Calculated properties

Q: What does transition-state theory on r²SCAN+rVV10 give for the reaction Hf(NMe2)4 → C8H23HfN4* + H* (by C-H scission; Hf(NMe2)4 = tetrakis(dimethylamido)hafnium) at a full inhibitor layer of (dimethylamino)trimethylsilane (bound by SiMe3(NMe2) → SiC3H9* + C2H6N*; 1.3 per nm²) on bare C54-TiSi2(001) slab (1.57 nm² slab cell, gas phase at 10 Pa) (remark: not checked against measurements; the slab has a lower form; with estimated vibrations)?
A: The Arrhenius parameter E_a for the rate constant from the adsorbed state at 250 °C is 0.92 eV, the lg(k/s⁻¹) for the reaction starting from the adsorbed state, 250 °C is -0.8, the log10 of the reverse rate constant in s⁻¹ at 250 °C is 9.1 and the log10 of the reactive sticking coefficient at 250 °C is -14.1.

Task: estimate the transition-state theory on optB88-vdW//r²SCAN+rVV10 result for the reaction O-H* + RuCpEt(CO)2 → O-Ru(C5H5)(CO)2* + C2H6 (RuCpEt(CO)2 = dicarbonyl(cyclopentadienyl)(ethyl)ruthenium) at a full inhibitor layer of bis(dimethylamino)dimethylsilane (bound by SiMe2(NMe2)2 + H* → SiC4H12N* + C2H7N; 2.1 per nm²), less one molecule per cell, on amorphous SiO2 with 4.1 OH/nm² (1.45 nm² slab cell, gas phase at 10 Pa) (remark: not checked against measurements; one patch of a glass that a learned potential made; the reference layer relaxed to a lower form; the slab has a lower form; with estimated vibrations).
Answer: Arrhenius parameter E_a for the rate constant from the adsorbed state at 250 °C 1.75 eV, lg(k/s⁻¹) for the reaction starting from the adsorbed state, 250 °C -4.0, log10 of the reverse rate constant in s⁻¹ at 250 °C -5.1, Arrhenius desorption energy E_des of the gaseous product, T = 250 °C 0.27 eV, common logarithm of k_des in s⁻¹ for the volatile product at 250 °C 11.4 and log10 of the reactive sticking coefficient at 250 °C -13.2

Q: What does transition-state theory on ωB97M-V//r²SCAN+rVV10 give for the reaction O-[C3H9Si]* + Ru(EtCp)2 → O-Ru(EtCp)* + [C3H9Si]EtCp (Ru(EtCp)2 = bis(ethylcyclopentadienyl)ruthenium) at a full inhibitor layer of (dimethylamino)trimethylsilane (bound by SiMe3(NMe2) + H* → SiC3H9* + C2H7N; 3.1 per nm²) on hydroxylated monoclinic HfO2(-111), with 2.3 terminal OH and 2.3 bridging OH per nm² (1.31 nm² cell, gas at 10 Pa) (remark: not checked against measurements; crowded by its periodic images; from a constrained structure, not a true saddle; with estimated vibrations)?
A: The Arrhenius parameter E_a for the rate constant from the adsorbed state at 250 °C is 6.07 eV and the lg(k/s⁻¹) for the reaction starting from the adsorbed state, 250 °C is -45.3.

Q: What does transition-state theory on r²SCAN+rVV10 give for the reaction HfCl4 → HfCl3* + Cl* at a full inhibitor layer of octylphosphonic acid (bound by OctPO3H2 → PC8H18O3* + ½ H2; 5.7 per nm²) on bare Ru(0001) surface (1.57 nm² slab cell, gas phase at 10 Pa) (remark: not checked against measurements; from a constrained structure, not a true saddle; includes a rearrangement of the surface; with estimated vibrations)?
A: The Arrhenius parameter E_a for the rate constant from the adsorbed state at 250 °C is 3.42 eV, the log10 of the frequency factor for reaction of the adsorbed molecule in s⁻¹ at 250 °C is 12.0, the lg(k/s⁻¹) for the reaction starting from the adsorbed state, 250 °C is -20.9 and the log10 of the reactive sticking coefficient at 250 °C is -34.5.

Q: What does transition-state theory on HSE06-D3(BJ)//r²SCAN+rVV10 give for the reaction MoH(C5H5)2* + H2 → MoH2(C5H5)2* + H* (with that H on an atom that held the fragment, and then MoC10H12 leaves to the gas) on β-Si3N4(0001) with 6.0 OH and 6.0 NH per nm², carrying the product of O-H* + MoCp2H2 → O-MoH(C5H5)2* + H2 (1.50 nm² slab cell, gas phase at 10 Pa) (remark: not checked against measurements; the slab has a lower form)?
A: The Arrhenius parameter E_a for the rate constant from the adsorbed state at 250 °C is 1.39 eV, the lg(k/s⁻¹) for the reaction starting from the adsorbed state, 250 °C is -2.9, the log10 of the reverse rate constant in s⁻¹ at 250 °C is -3.1, the Arrhenius desorption energy E_des of the gaseous product, T = 250 °C is 0.89 eV, the common logarithm of k_des in s⁻¹ for the volatile product at 250 °C is 9.8 and the log10 of the reactive sticking coefficient at 250 °C is -15.5.

Task: estimate the transition-state theory on r²SCAN+rVV10 result for the reaction MoCl5 → MoCl4* + Cl* at a full inhibitor layer of (dimethylamino)trimethylsilane (bound by SiMe3(NMe2) → SiC5H14N* + ½ H2; 2.0 per nm²) on bare Rh(111) surface (0.99 nm² slab cell, gas phase at 10 Pa) (remark: not checked against measurements; an unconfirmed saddle; r2SCAN+rVV10's magnetism here may be an artefact; the inhibitors move aside, over an unknown barrier; with estimated vibrations).
Answer: Arrhenius parameter E_a for the rate constant from the adsorbed state at 400 °C 0.35 eV, log10 of the frequency factor for reaction of the adsorbed molecule in s⁻¹ at 400 °C 13.2, lg(k/s⁻¹) for the reaction starting from the adsorbed state, 400 °C 10.6, log10 of the reverse rate constant in s⁻¹ at 400 °C 12.7 and log10 of the forward rate per site in s⁻¹ at 400 °C, ignoring the reverse reaction 4.1

Task: estimate the transition-state theory on optB88-vdW//r²SCAN+rVV10 result for the reaction [C6H6N]* + WOCl4 → Cl* + [C6H6N]WOCl3 at a full inhibitor layer of aniline (bound by aniline → C6H6N* + ½ H2; 4.5 per nm²) on clean TiN (100) facet (1.78 nm² slab cell, gas phase at 10 Pa) (remark: not checked against measurements; from a constrained structure, not a true saddle; the adsorbed precursor is ionized, so this holds only at about one per cell; the top may be a constrained point on the way into the layer; with estimated vibrations).
Answer: Arrhenius parameter E_a for the rate constant from the adsorbed state at 400 °C 1.77 eV and lg(k/s⁻¹) for the reaction starting from the adsorbed state, 400 °C -2.1

Task: estimate the transition-state theory on optB88-vdW//r²SCAN+rVV10 result for the reaction [C6H5N]H* + HfCl4 → [C6H5N]HfCl3* + HCl at a full inhibitor layer of aniline (bound by aniline → C6H6N* + ½ H2; 2.7 per nm²), less one molecule per cell, on bare W(110) (1.48 nm² cell, gas at 10 Pa) (remark: not checked against measurements; from a constrained structure, not a true saddle; with estimated vibrations).
Answer: Arrhenius parameter E_a for the rate constant from the adsorbed state at 250 °C 1.15 eV, lg(k/s⁻¹) for the reaction starting from the adsorbed state, 250 °C 2.1 and log10 of the reactive sticking coefficient at 250 °C 0.0

Q: What does transition-state theory on r²SCAN+rVV10 give for the reaction Mo(CO)6 → Mo(CO)5* + CO* at a full inhibitor layer of N,N-dimethylaniline (bound by PhNMe2 → C8H10N* + ½ H2; 2.0 per nm²), less one molecule per cell, on bare Mo(110) (1.54 nm² cell, gas at 10 Pa) (remark: not checked against measurements; an unconfirmed saddle; with estimated vibrations)?
A: The Arrhenius parameter E_a for the rate constant from the adsorbed state at 250 °C is 0.27 eV, the log10 of the frequency factor for reaction of the adsorbed molecule in s⁻¹ at 250 °C is 13.1, the lg(k/s⁻¹) for the reaction starting from the adsorbed state, 250 °C is 10.5, the log10 of the reverse rate constant in s⁻¹ at 250 °C is 7.3 and the log10 of the forward rate per site in s⁻¹ at 250 °C, ignoring the reverse reaction is 4.2.

Task: estimate the transition-state theory on rev-vdW-DF2//r²SCAN+rVV10 result for the reaction MoF6 → MoF5* + F* on hydroxylated hexagonal La2O3(0001), with 10.0 OH per nm² (1.20 nm² cell, gas at 10 Pa) (remark: this method missed its lab check on sticking probabilities; includes a surface proton's move; other bonds change too; the slab has a lower form; the surface has many forms, and lower ones may exist).
Answer: Arrhenius parameter E_a for the rate constant from the adsorbed state at 250 °C 0.79 eV, lg(k/s⁻¹) for the reaction starting from the adsorbed state, 250 °C 6.9 and log10 of the forward rate per site in s⁻¹ at 250 °C, ignoring the reverse reaction 4.2

Task: estimate the transition-state theory on optB88-vdW//r²SCAN+rVV10 result for the reaction AlCl3 → AlCl2* + Cl* at a full inhibitor layer of aniline (bound by aniline → C6H6N* + ½ H2; 5.4 per nm²) on bare Cu(111) surface (1.48 nm² slab cell, gas phase at 10 Pa) (remark: not checked against measurements; an inhibitor lifts off the surface, over an unknown barrier; from a constrained structure, not a true saddle; includes a rearrangement of the surface; the top may be a constrained point on the way into the layer; with estimated vibrations).
Answer: Arrhenius parameter E_a for the rate constant from the adsorbed state at 250 °C 0.65 eV, lg(k/s⁻¹) for the reaction starting from the adsorbed state, 250 °C 7.2, log10 of the reverse rate constant in s⁻¹ at 250 °C 8.9 and log10 of the forward rate per site in s⁻¹ at 250 °C, ignoring the reverse reaction 2.0

Task: estimate the transition-state theory on optB88-vdW//r²SCAN+rVV10 result for the reaction O-H* + ZnEt2 → O-ZnEt* + C2H6 (ZnEt2 = diethylzinc) at a full inhibitor layer of aniline (bound by aniline + OH* → C6H6N* + H2O; 4.5 per nm²) on amorphous Al2O3 with 7.2 OH per nm² (1.11 nm² cell, gas at 10 Pa) (remark: not checked against measurements; one patch of a glass that a learned potential made; the slab has a lower form; with estimated vibrations).
Answer: Arrhenius parameter E_a for the rate constant from the adsorbed state at 250 °C 1.99 eV, lg(k/s⁻¹) for the reaction starting from the adsorbed state, 250 °C -7.5, log10 of the reverse rate constant in s⁻¹ at 250 °C -12.5, common logarithm of k_des in s⁻¹ for the volatile product at 250 °C 13.0 and log10 of the reactive sticking coefficient at 250 °C -19.9